Within r2SCAN+U, the MnCrF4(100) surface in P21/c, #14 (F-terminated, with Cr beneath, from the bulk band edges) is found to have an IP of 4.34 eV.
The (211) surface of YMn3Al4O12 in Im-3 (ending in O over YAl (out of YMnAl2), O, O and O, from the bulk band edges) was studied in DFT-HSE06, where its IP equals 7.21 eV.
the AgBSe2(010) surface in C2/c, #15 (terminated by 2 Se, with Ag beneath, from the bulk band edges) was studied in DFT-HSE06, where its IP equals 5.62 eV.
Within DFT-HSE06, the (10-1) surface of AgSeS2O8 in C2/m (ending in O over 2 O, from the bulk band edges) is found to have an IP of 8.01 eV.
the cesium manganese iodide(11-20) surface in P63/mmc, #194 (terminated by half a plane of CsMnI, with 2 I beneath, from the bulk band edges) was studied in DFT-HSE06, where its IP equals 5.88 eV.
Within DFT-r2SCAN, the (011) surface of La2SnO2S3 in Pnma (ending in La over S, from the bulk band edges) is found to have an IP of 5.11 eV.
The (331) surface of InWO4 in Cmmm (ending in O over InWO2, from the bulk band edges) was studied in DFT-HSE06, where its IP equals 6.44 eV.
the 51R-silicon carbide(01-12) surface in R3m, #160 (terminated by half a plane of Si2C2, with Si2C2 and Si3C3 beneath, from the bulk band edges) was studied in DFT-HSE06, where its IP equals 6.11 eV. Measurements on SiC (phase not stated) find an ionisation energy of 6.5 eV (approximate value).
Within DFT-r2SCAN, the Sr3MoO6(001) surface in P21/c, #14 (O-terminated, with 2 Sr beneath, from the bulk band edges) is found to have an IP of 4.69 eV.
the K3BAs2(11-1) surface in C2/c, #15 (K-terminated, with As beneath, from the bulk band edges) was studied in DFT-HSE06, where its IP equals 3.33 eV.
The (001) surface of FeSnF4 in P-1 (ending in Sn over 2 F, from the bulk band edges) was studied in DFT-HSE06, where its IP equals 5.12 eV.
The (011) surface of CuP10 in P-1 (ending in P over 3 P, from the bulk band edges) was studied in r2SCAN+rVV10, where its IP equals 5.23 eV.
Within r2SCAN+U, the (100) surface of MgMo2O5 in Cmcm (ending in half a plane of MgMo2O5 over MgMo2O5, from the bulk band edges) is found to have an IP of 4.63 eV.
the Sr2Ca2SbAsO(210) surface in I4mm, #107 (Sr2Ca2SbAsO-terminated, with Sr2Ca2SbAsO beneath, from the bulk band edges) was studied in DFT-HSE06, where its IP equals 3.60 eV.
Within DFT-r2SCAN, the SrZnTi2O6(001) surface in C2/c, #15 (terminated by half a plane of O, with half a plane of O, Ti, O, SrZn, O, Ti, 2 O, 2 O and Ti beneath, from the bulk band edges) is found to have an IP of 6.40 eV.
the CrPuO3(100) surface in Pnma, #62 (terminated by 2 O, with Pu beneath, from the bulk band edges) was studied in DFT-HSE06, where its IP equals 4.93 eV.
Within DFT-r2SCAN, the iron diselenide(100) surface in Pa-3, #205 (Se-terminated, with Fe beneath, from the bulk band edges) is found to have an IP of 5.23 eV.
The (001) surface of W(PO4)F in C2/c (ending in O over O and W, from the bulk band edges) was studied in DFT-HSE06, where its IP equals 7.88 eV.
Within DFT-r2SCAN, the Y2ScN3(10-12) surface in P-3m1, #164 (Y2ScN3-terminated, with Y2ScN3 beneath, from the bulk band edges) is found to have an IP of 3.45 eV.
Within DFT-HSE06, the LaCu7O12(100) surface in Im-3, #204 (terminated by half a plane of O, with LaCu3O4 beneath, from the bulk band edges) is found to have an IP of 6.67 eV.
The (011) surface of K(H2SO4)(HSO4) in P21/c (ending in H over 2 O and H, from the bulk band edges) was studied in DFT-r2SCAN, where its IP equals 7.43 eV.
Within DFT-r2SCAN, the Bi2Si3O9(0001) surface in P63/m, #176 (Bi-terminated, with 3 O beneath, from the bulk band edges) is found to have an IP of 4.78 eV.
The (11-20) surface of wurtzite AlN in P63mc (ending in AlN over AlN, from the bulk band edges) was studied in DFT-HSE06, where its IP equals 6.66 eV. Experimentally, AlN (P63mc) has an ionisation energy of 9.5 eV (air-exposed epitaxial film, unchanged after sputter and anneal, synchrotron ARUPS).
the ordered Ba0.8Sr0.2F2(121) surface in I4/m, #87 (F-terminated, with 4 F beneath, from the bulk band edges) was studied in DFT-HSE06, where its IP equals 8.93 eV.
the CuBSeS(110) surface in I212121, #24 (S-terminated, with CuB beneath, from the bulk band edges) was studied in DFT-HSE06, where its IP equals 5.73 eV.
The (110) surface of AgMg2AlSe4 in I-42m (ending in Se over 2 Mg, from the bulk band edges) was studied in r2SCAN+rVV10, where its IP equals 6.14 eV.
the MgBeSe2(102) surface in I-42d, #122 (Se-terminated, with Mg2Be2Se2 beneath, from the bulk band edges) was studied in DFT-HSE06, where its IP equals 6.60 eV.
Within r2SCAN+rVV10, the ZnBeTe2(100) surface in Pmn21, #31 (ZnBeTe2-terminated, with ZnBeTe2 beneath, from the bulk band edges) is found to have an IP of 5.14 eV.
the K2Cu3(SeO3)4(001) surface in P-1, #2 (Se-terminated, with 2 O beneath, from the bulk band edges) was studied in DFT-HSE06, where its IP equals 7.52 eV.
the Ag2AlBS4(102) surface in I-4, #82 (terminated by 2 S, with Ag2AlBS beneath, from the bulk band edges) was studied in DFT-r2SCAN, where its IP equals 6.15 eV.
Within r2SCAN+rVV10, the (001) surface of GeSb4S7 in P21/m (ending in S over Ge, from the bulk band edges) is found to have an IP of 5.64 eV.
The (001) surface of La3SbN2 in Pmmn (ending in Sb over 2 La, from the bulk band edges) was studied in DFT-HSE06, where its IP equals 2.74 eV.